Simulation summary

Q: What does r2SCAN give for AuRhTa$_{12}$Sb$_2$ in Pmm2?
A: The average distance d$_{avg}$ from Au to the 12 nearest atoms is 2.919 Å.